Calculated properties

crystal	space group	theory	electron mass in a direction 6° away from the perpendicular to the b–c plane [m_e]	electron effective mass at 6° from the c axis [m_e]	conduction-band effective mass along b [m_e]
CsHgCdF6	C2/m	r2SCAN	14	25	34